When Ca2MgRuO6 in P21/c (at 600 K) is calculated with r2SCAN meta-GGA, the 50% quantile of the κL-weighted phonon frequency distribution is 85 cm^-1 and the 90% quantile of the κL-weighted phonon frequency distribution is 234 cm^-1.
When orthorhombic In₂MoO₈Sb in Cmmm, orthorhombic (at 300 K) is calculated with r²SCAN+U, the 50% quantile of the κL-weighted phonon frequency distribution is 89 cm^-1 and the 90% quantile of the κL-weighted phonon frequency distribution is 220 cm^-1.
When MgInGaSe4 in I-4 (at 600 K) is calculated with r²SCAN+rVV10, the 50% quantile of the κL-weighted phonon frequency distribution is 34 cm^-1 and the 90% quantile of the κL-weighted phonon frequency distribution is 76 cm^-1.
We ran r2SCAN meta-GGA on orthorhombic CaF₆Sr₂ in Immm, orthorhombic (at 300 K) and found that its 50% quantile of the κL-weighted phonon frequency distribution is 69 cm^-1 and its 90% quantile of the κL-weighted phonon frequency distribution is 221 cm^-1.
When tetragonal HoPO₄ (holmium phosphate) in I4₁/amd, tetragonal (at 600 K) is calculated with r2SCAN meta-GGA, the 50% quantile of the κL-weighted phonon frequency distribution is 73 cm^-1 and the 90% quantile of the κL-weighted phonon frequency distribution is 174 cm^-1.
We ran r2SCAN meta-GGA on petedunnite (CaZnSi2O6) in C2/c (at 300 K) and found that its 50% quantile of the κL-weighted phonon frequency distribution is 85 cm^-1 and its 90% quantile of the κL-weighted phonon frequency distribution is 334 cm^-1.
When orthorhombic bismuth triborate (at 300 K) is calculated with r2SCAN meta-GGA, the 50% quantile of the κL-weighted phonon frequency distribution is 97 cm^-1 and the 90% quantile of the κL-weighted phonon frequency distribution is 449 cm^-1.
We ran r2SCAN meta-GGA on EuBi2O4Br in P4/mmm (at 600 K) and found that its 50% quantile of the κL-weighted phonon frequency distribution is 57 cm^-1 and its 90% quantile of the κL-weighted phonon frequency distribution is 315 cm^-1.
We ran r2SCAN meta-GGA on orthorhombic Al₄CO₄ (aluminum tetraoxycarbide) in Cmc2₁, orthorhombic (at 600 K) and found that its 50% quantile of the κL-weighted phonon frequency distribution is 105 cm^-1 and its 90% quantile of the κL-weighted phonon frequency distribution is 264 cm^-1.
When ThCr2Si2-type BaP₂Zn₂ (at 300 K) is calculated with r2SCAN meta-GGA, the 50% quantile of the κL-weighted phonon frequency distribution is 53 cm^-1 and the 90% quantile of the κL-weighted phonon frequency distribution is 132 cm^-1.
When Cu3VTe3Se in R3m (at 300 K) is calculated with r2SCAN meta-GGA, the 50% quantile of the κL-weighted phonon frequency distribution is 35 cm^-1 and the 90% quantile of the κL-weighted phonon frequency distribution is 65 cm^-1.
We ran r²SCAN+rVV10 on β-BiCsS₂ in P2₁/c, monoclinic (at 300 K) and found that its 50% quantile of the κL-weighted phonon frequency distribution is 22 cm^-1 and its 90% quantile of the κL-weighted phonon frequency distribution is 164 cm^-1.
We ran r²SCAN+rVV10 on I-Cu2MoS4 in I-42m (at 300 K) and found that its 50% quantile of the κL-weighted phonon frequency distribution is 55 cm^-1 and its 90% quantile of the κL-weighted phonon frequency distribution is 128 cm^-1.
When monoclinic F₅FeMg in P2₁/c, monoclinic (at 300 K) is calculated with r²SCAN+U, the 50% quantile of the κL-weighted phonon frequency distribution is 58 cm^-1 and the 90% quantile of the κL-weighted phonon frequency distribution is 279 cm^-1.
We ran r2SCAN meta-GGA on monoclinic NaNd₂O₆Ru in P2₁/c, monoclinic (at 600 K) and found that its 50% quantile of the κL-weighted phonon frequency distribution is 48 cm^-1 and its 90% quantile of the κL-weighted phonon frequency distribution is 188 cm^-1.
We ran r2SCAN meta-GGA on orthorhombic Al₂Ca₅P₆ in Pbam, orthorhombic (at 300 K) and found that its 50% quantile of the κL-weighted phonon frequency distribution is 71 cm^-1 and its 90% quantile of the κL-weighted phonon frequency distribution is 183 cm^-1.
When Mg6ZnMnO8 in P4/mmm (at 300 K) is calculated with r²SCAN+U, the 50% quantile of the κL-weighted phonon frequency distribution is 68 cm^-1 and the 90% quantile of the κL-weighted phonon frequency distribution is 302 cm^-1.
We ran r²SCAN+rVV10 on Cd4Te3S in Pmn21 (at 300 K) and found that its 50% quantile of the κL-weighted phonon frequency distribution is 21 cm^-1 and its 90% quantile of the κL-weighted phonon frequency distribution is 58 cm^-1.
We ran r2SCAN meta-GGA on antifluorite lithium oxide (at 600 K) and found that its 50% quantile of the κL-weighted phonon frequency distribution is 248 cm^-1 and its 90% quantile of the κL-weighted phonon frequency distribution is 473 cm^-1.
When trigonal CoSb₂O₆ (cobalt antimonate) in P3̄1m, trigonal (at 600 K) is calculated with r²SCAN+U, the 50% quantile of the κL-weighted phonon frequency distribution is 83 cm^-1 and the 90% quantile of the κL-weighted phonon frequency distribution is 299 cm^-1.
We ran r2SCAN meta-GGA on orthorhombic Be₂CdSe₃ in Fdd2, orthorhombic (at 600 K) and found that its 50% quantile of the κL-weighted phonon frequency distribution is 33 cm^-1 and its 90% quantile of the κL-weighted phonon frequency distribution is 118 cm^-1.
When hexagonal CrMoS₂Se₂ in P6̄m2, hexagonal (at 600 K) is calculated with r²SCAN+rVV10, the 50% quantile of the κL-weighted phonon frequency distribution is 93 cm^-1 and the 90% quantile of the κL-weighted phonon frequency distribution is 155 cm^-1.
When rhombohedral AlCmO₃ in R3̄c, rhombohedral (at 300 K) is calculated with r2SCAN meta-GGA, the 50% quantile of the κL-weighted phonon frequency distribution is 89 cm^-1 and the 90% quantile of the κL-weighted phonon frequency distribution is 466 cm^-1.
We ran r2SCAN meta-GGA on BaSrZn2O2Te2 in P3m1 (at 300 K) and found that its 50% quantile of the κL-weighted phonon frequency distribution is 48 cm^-1 and its 90% quantile of the κL-weighted phonon frequency distribution is 103 cm^-1.